DFT results

Q: What does optB88-vdW//r2SCAN+rVV10 give for the reaction MoO2Cl2 → MoO2Cl* + Cl* at a full inhibitor layer of ethanol (bound by EtOH → C2H5O* + ½ H2; 5.9 per nm²) on bare Mo(110) (1.54 nm² cell) (remark: not checked against measurements; the inhibitors move aside, over an unknown barrier)?
A: The ΔE, separated reactants → adsorbed products is -2.57 eV.

Task: estimate the optB88-vdW//r2SCAN+rVV10 result for the reaction Ru(dmbd)(CO)3 → Ru(dmbd)(CO)2* + CO* (Ru(dmbd)(CO)3 = tricarbonyl(2,3-dimethylbutadiene)ruthenium) at a full inhibitor layer of trimethoxy(propyl)silane (bound by Si(nPr)(OMe)3 → SiC6H15O3* + ½ H2; 1.9 per nm²) on bare ruthenium(0001) (1.57 nm² supercell) (remark: not checked against measurements; the inhibitors move aside, over an unknown barrier).
Answer: ΔE, separated reactants → adsorbed products -0.75 eV